* hydroxylated monoclinic HfO2(-111), with 2.3 terminal OH and 2.3 bridging OH per nm², reaction O-H* + O-Ti(OiPr)3* → (O)2Ti(OiPr)2* + iPrOH (later ligand exchange; following O-H* + Ti(OiPr)4 → O-Ti(OiPr)3* + iPrOH; the grafted Ti is bonded to two O of the surface), 1.31 nm² cell: transition-state theory on ωB97M-V//r²SCAN+rVV10 (remark: r2SCAN+rVV10 missed its lab check on barriers; a higher saddle may lie on the way; a lower path may exist; the products lie above the transition state) log10 of the rate constant in s⁻¹ at 100 °C -7.5, log10 of the rate constant in s⁻¹ at 200 °C -3.3, log10 of the rate constant in s⁻¹ at 300 °C -0.5, log10 of the rate constant in s⁻¹ at 400 °C 1.4
* N,F-codoped polar orthorhombic ZrO2 (Pca2_1) with N on 3.12% and F on 3.12% of the anion sites, zero stress, Zr32O60N2F2 supercell, homogeneous switching with the polar and spacer layers exchanging roles: r²SCAN+rVV10 volume per cation site at the transition state 34.27 Å^3, calculated bandgap energy (at the transition state) 3.94 eV
* parallel bilayer of GaSe-type AlSe on GaSe sliding from AbbA BccB to AbbA CaaC stacking, sites labeled bottom to top, uppercase for anions and lowercase for cations, strained to the same lattice parameter: rev-vdW-DF2 (remark: not checked against measurements) lattice constant 3.769 angstrom, change in the electrostatic potential offset (upper vacuum plateau minus lower) 26.5 mV, switchable vertical polarization in 2D (half the absolute difference in areal dipole density between the two states) 0.117 pC/m
* interstitially incorporated W in amorphous Ta3N5, net charge +6, mean of the cells: r²SCAN (remark: a learned potential made the glass; a saddle is unconfirmed) Bader charge of W at the migration saddle point 2.44 e, total magnetisation at the diffusion saddle point 0.0 Bohr magnetons, shortest interatomic distance to W at the migration transition state 1.83 angstrom, saddle-point strain energy of the amorphous network during migration 11.08 eV
* V2N (P-31m, #162), Au impurity, chemical-potential range limited by precipitation of the pure elements or by vacancies forming spontaneously, without other compounds as competing phases: r²SCAN (remark: this method missed its lab check; this route is in doubt) activation energy for V-vacancy-mediated diffusion at equilibrium under V-rich conditions, referenced to the most stable site 4.82 eV, equilibrium activation energy Q for diffusion via V vacancies in the N-rich limit, measured from its lowest-energy site 3.18 eV
* amorphous gallium zinc oxide with an atomic Ga:Zn ratio of 1:2, O atom (bonded to 1 Ga and 3 Zn; 3.75 Å from the defect) at interstitial H (charge -1; as a hydroxyl; nearest metals Zn at 2.5 Å, Zn at 2.6 Å, Ga at 2.7 Å, Zn at 2.7 Å and Ga at 2.7 Å): r²SCAN (remark: not checked against measurements; a learned potential made the glass; metals trap two of the electrons, and in HSE06 such forms are almost never as stable as charge +1; includes a lasting rearrangement of the glass; without the cell's charged background, about 0.2 eV higher per unit of positive charge; with the core hole its sign may differ) initial-state O 1s binding energy relative to the average for oxygen in the defect-free film 0.14 eV, initial-state chemical shift of the O 1s XPS binding energy from the same atom's defect-free value -0.16 eV
* zinc-blende GaAs (F-43m), W on Ga's site, charge +1, spin 1, about Td symmetry, nucleus: As with 4 Ga at 2.45 to 2.46 Å, 4.72 Å from the atom with the most spin, mean of 12 alike: HSE (remark: the isotropic part lacks core polarization; in a test radical the isotropic part was over 25% off the all-electron value) principal HFCC A(⁷⁵As), smallest in magnitude 1.45 MHz, intermediate-magnitude principal value of the ⁷⁵As hyperfine tensor 2.16 MHz, largest-magnitude principal value of the ⁷⁵As hyperfine tensor 2.99 MHz
* 2H-MoS2 (P63/mmc), vacancy of S, net spin 0 μB at charge 0 and 1 μB at charge -1: HSE (remark: may be a broken-symmetry spin state; such energies were too low in their lab check) vertical photoluminescence energy for electron capture at charge 0 0.51 eV, vertical absorption energy for exciting an electron from the defect at charge -1 to the conduction band 0.69 eV, vertical emission energy for radiative capture of a hole by the defect in charge state -1 0.65 eV, vertical photoionisation energy for hole release from charge state 0 0.83 eV
* reactant complex of the gas-phase oxidative addition MoHCp(CO)2 + SiH2Cl2 → MoH(SiH2Cl)CpCl(CO)2, singlet spin state: ωB97M-V//ωB97X-D3(BJ) (remark: not checked against measurements) enthalpy relative to the separated reactants at 298 K -162.1 kJ/mol
* ordered Ga0.5Al0.5Sb (P-4m2, #115), N-on-Sb substitution (NSb), ordered compound, μ_i set to the pure elements: r²SCAN+rVV10 with HSE06 band edges (remark: not checked against measurements) defect formation energy with E_F halfway between the VBM and CBM 0.83 eV, defect charge state q (E_F at midgap) 0.00 e
* INT3 of H2PO4⁻ attack on the Si-N bond of the Si₃N₄ cluster model Si(NHSiH3)(NH2)2-NHSiH3 in aqueous solution, 3 further explicit waters, etchant at 1 mol/L, associative path; at this point: adduct: B3LYP-D4/C-PCM length of the Si–N bond to the leaving group 2.012 angstrom, interatomic distance between Si and O in the new bond 1.651 angstrom, angle between the newly formed bond and the leaving-group bond 86 degrees
* WSi2 (I4/mmm), C migration by the interstitial mechanism, in the fastest direction, within the (001) plane: PBEsol + harmonic transition-state theory on rescaled r²SCAN geometries and vibrations (remark: not checked against measurements; most of the impurity would be trapped at vacancies, so a measured diffusivity would be lower) log10 of the diffusion coefficient in m²/s at 100 °C -19.4, log10 of the diffusion coefficient in m²/s at 400 °C -13.8, log10 of the diffusion coefficient in m²/s at 800 °C -11.1, activation energy for diffusion from the Arrhenius slope at 400 °C 0.94 eV, log10 of the diffusion pre-exponential factor D_0 (m²/s) at 400 °C -6.8
* reactant adduct in the vapor-phase ligand-exchange step WH2Br3 + BH3 → WH3Br2 + BH2Br, spin doublet: ωB97M-V//ωB97X-D3(BJ) (remark: not checked against measurements; strong spin-orbit coupling is left out) enthalpy relative to the separated reactants at 298 K -113.1 kJ/mol
* polar orthorhombic (Pca21) HfO2 with Al on 6.25% of the cation sites and Ta on 6.25% of the cation sites, polar-phase (001) in-plane lattice, ε_∥ = -2%, this phase in its lowest-energy epitaxial orientation, single quasirandom Hf28Al2Ta2O64 supercell: r²SCAN+rVV10 effective CN of Al 5.7, average bond length of Al 1.961 angstrom, effective CN of Hf 6.6, average bond length of Hf 2.125 angstrom, effective CN of Ta 6.5, average bond length of Ta 2.035 angstrom
* TiO2 (I4_1/amd, #141), cleavage along the (110) plane, anatase structure, cut between atomic planes 1.34 Å apart, with Ti and O outermost on both sides: r²SCAN decohesion energy without relaxation at a separation of 1.05 Å beyond the equilibrium interplanar spacing 2.829 J m-2, decohesion energy without relaxation at a separation of 1.4 Å beyond the equilibrium interplanar spacing 3.547 J m-2, decohesion energy without relaxation at a separation of 1.9 Å beyond the equilibrium interplanar spacing 4.168 J m-2, decohesion energy without relaxation at a separation of 2.6 Å beyond the equilibrium interplanar spacing 4.567 J m-2, decohesion energy without relaxation at a separation of 3.6 Å beyond the equilibrium interplanar spacing 4.749 J m-2, rigid separation energy in the large-separation limit 4.806 J m-2
* the third transition state in the aqueous cleavage of the Si-O bond of SiF3-OSi(OH)3 (a cluster model of SiO2) by H2O2 (keeping its O-O bond), 3 further explicit waters, etchant at 1 mol/L, associative path; at this point: H transfer: B3LYP-D4/C-PCM length of the Si–O bond to the leaving group 1.872 angstrom, imaginary-mode frequency ν_i (magnitude) 450 cm⁻¹
* amorphous In-Ga-Zn oxide (In:Ga:Zn = 2:1:1), Ga atom (neighbours O at 1.83, 1.87 and 1.95 Å; H at 1.53 Å; nearest metal Zn at 2.78 Å; 1.53 Å from the defect) at an O vacancy with one H 3.1 Å away (charge -1; as H on metal; the missing O was bonded to 1 Ga and 2 Zn; the metals nearest to the vacant site are Zn at 1.6 Å, Ga at 1.6 Å, Zn at 2.2 Å, Zn at 2.6 Å and In at 3.3 Å): r²SCAN (remark: not checked against measurements; a learned potential made the glass; the structure isn't a minimum in HSE06; it may ionize in a larger cell; metals trap two of the electrons, and in HSE06 such forms are almost never as stable as charge +1; without the cell's charged background, about 0.2 eV higher per unit of positive charge; with the core hole its sign may differ) initial-state Ga 1s binding energy relative to the average for gallium in the defect-free film 0.33 eV, initial-state chemical shift of the Ga 1s XPS binding energy from the same atom's defect-free value 0.11 eV
* α-quartz SiO2, Na–Hf defect pair (Na_i–Hf_Si), charge 0, spin 1/2, about C1 symmetry, nucleus: O with 2 Si at 1.61 Å, 3.35 Å from the atom with the most spin: r²SCAN on HSE06 geometries (remark: this charge is never the stable one; in a test radical the isotropic part was over 25% off the all-electron value) isotropic part of the ¹⁷O hyperfine tensor -34.7 MHz, axial component of the ¹⁷O hyperfine tensor, (A∥ − A_iso)/2 -1.55 MHz
* the reaction N2O* → N2* + O* on Mo(110) precovered with 2.3 acac per nm², 1.75 nm² cell, acac: acetylacetonate: harmonic transition-state theory on RPBE//rev-vdW-DF2 (remark: the layer has a lower arrangement that the search missed; the layer rearranges into a higher form than its reference, and a lower one may exist) log10 of the reactive sticking probability at 300 °C, assuming no blocking by the layer 0.0
* hydrolytic cleavage of the silicon–oxygen bond of the SiO2 model compound Si(OH)2F-OSi(OH)3 by H3O⁺ in aqueous acid, extra explicit waters: 6, etchant: 1 M, mechanism: associative: ωB97M-V/C-PCM//B3LYP-D4 (remark: this method missed its lab check; probably too high, as the hydronium must stay beside the bond) relative free energy of the product complex (PC) at 25 °C, with the sum of the isolated reactants set to zero 36.6 kJ/mol
* beta-Ga2O3 (C2/m), C on O's site next to S on O's site, charge +1, spin 1/2, on the O site with 3 Ga at a mean 1.91 Å and the O site with 3 Ga at a mean 1.91 Å, about C1 symmetry, nucleus: Ga with 5 O at 1.92 to 2.09 Å and 1 S at 2.35 Å, 3.32 Å from the atom with the most spin: r²SCAN on HSE06 geometries (remark: this charge is never the stable one; the isotropic part lacks core polarization; in a test radical the isotropic part was over 25% off the all-electron value) isotropic hyperfine parameter a(⁶⁹Ga) 52.7 MHz, b(⁶⁹Ga) (axial hf term, A∥ = a + 2b) 3.32 MHz
* amorphous In-Ga oxide (In:Ga = 2:1), Ga atom (neighbours O at 1.82, 1.85, 2.09 and 2.10 Å; H at 1.55 Å; nearest metal In at 3.20 Å; 1.55 Å from the defect) at an O vacancy holding one H (charge -1; as H on metal; the missing O was bonded to 1 In and 2 Ga; nearest metals Ga at 1.7 Å, Ga at 1.9 Å, In at 1.9 Å, In at 3.2 Å and In at 3.3 Å): r²SCAN ΔSCF (remark: not checked against measurements; a learned potential made the glass; it may ionize in a larger cell; metals trap two of the electrons, and in HSE06 such forms are almost never as stable as charge +1; without the cell's charged background, about 0.2 eV higher per unit of positive charge) Ga 2p core-level binding energy shift relative to the Ga average in the defect-free film -0.38 eV
* RuAl (Pm-3m, #221), Y-on-Ru substitution (YRu), chemical-potential range limited by precipitation of the pure elements or by vacancies forming spontaneously, without other compounds as competing phases: optB86b-vdW on r²SCAN geometries (remark: not checked against measurements) solution energy of Y under Ru-rich conditions, relative to bulk Y 1.40 eV, solution energy of Y under Al-rich conditions, relative to bulk Y 0.14 eV
* (110)-oriented silicon with hydrogen surface termination outside the reaction site, band of the symmetric Si-Cl stretch of Cl bonded to Si (mixed with the Si-Si stretch of Si bonded to three Cl and Si; the higher in wavenumber of 2 such; one mode per cell) at the reacting site after the step SiCl4(g) → SiCl3* + Cl* (at two bonded surface atoms (bare Si and bare Si)), supercell cross-section 1.3 nm²: GGA-PBEsol (remark: not checked against measurements; the product may have lower forms; rough, from few k-points) I_IR per cell (in-plane, x + y) 4.0 km/mol
* non-polar orthorhombic (Pbcn) HfO2 with Ca on 3.12% of the cation sites, compensating vacancies on 1.56% of the O sites and uncompensated vacancies on 3.12% of the O sites, stress-free, one quasi-random Hf31CaO61 cell: r²SCAN (remark: not checked against measurements) energy referenced to the polar Pca21 structure 62.6 meV per formula unit
* tungstenite (WS2) (P6_3/mmc, #194), C-on-S substitution (CS), spin magnetic moments of 1 and 0 μB in charge states -1 and -2, respectively: r²SCAN (remark: one charge would lose its carrier to a band; an unsure charge correction; such values missed their lab check) relaxation energy in charge state -1, from the equilibrium geometry of charge state -2 0.09 eV, mean number of phonons emitted (Huang–Rhys factor) on relaxing in charge state -1 from the charge -2 geometry 4.3, 1D effective phonon energy ħΩ, charge -1, -1/-2 CCD 21 meV, relaxation energy in charge state -2, from the equilibrium geometry of charge state -1 0.10 eV, mean number of phonons emitted (Huang–Rhys factor) on relaxing in charge state -2 from the charge -1 geometry 4.5, 1D effective phonon energy ħΩ, charge -2, -1/-2 CCD 23 meV
* substrate-free ZrO2 film 6 cation layers thick, cut parallel to the (010) plane of the antipolar Pbca crystal, reference cell for hkl: 10.1 × 5.3 × 5.1 Å, adsorbate loading per face: 2 HF per 51 Å²: r²SCAN+rVV10 (remark: not checked against measurements) surface formation energy (mean of both faces, relative to the crystal and free HF at 0 K) 0.26 J m-2, excess energy over the bulk monoclinic (P21/c) polymorph and free HF molecules at 0 K 89.3 meV per cation, E(parent bulk) − E(monoclinic P21/c bulk) 21.0 meV per cation
* the reaction HCOOH* → HCOO* + H* on Ru(0001) precovered with 5.9 CH3 per nm², 1.02 nm² cell: r²SCAN+rVV10//rev-vdW-DF2 (remark: not checked against measurements) ΔE_r (each adsorbed species calculated separately) -1.44 eV
* MgZn3Se4 (P-43m), C on Zn's site, an ordered alloy: HSE (remark: a charge may not be stable; the host's gap may be too narrow) (+1/0) donor level above the valence band 1.69 eV, (+1/0) donor level below the conduction band 0.95 eV, (0/-1) acceptor level above the valence band 1.82 eV, (0/-1) acceptor level below the conduction band 0.82 eV, (-1/-3) transition level above the valence band 2.58 eV, (-1/-3) transition level below the conduction band 0.06 eV
* Rh (Fm-3m), free-standing 1.21 nm thick (110) film, 9 atomic layers, with 9.8 F atoms/nm² adsorbed in an ordered layer on the top face: PBEsol on rescaled r²SCAN geometries (remark: functionals differ widely on its moments) highest atom-resolved magnetic moment 0.00 Bohr magnetons
* single adsorbed tungsten atom on (0001)-oriented titanium strained 1.5% in biaxial tension: transition-state theory on PBEsol (remark: not checked against measurements; functionals disagree on its spin; the prefactor is assumed, and may be tenfold off; only a scale, as the barrier is under 3 kT) rate constant k_hop(400 °C) per path, easiest direction 8.4e+11 s⁻¹
* monoclinic HfO2, space group P21/c, with Ca on 3.12% and Mo on 3.12% of cation sites, fully relaxed, single Hf30CaMoO64 SQS: HSE (remark: not checked against measurements) calculated bandgap energy (counting any defect levels) 3.03 eV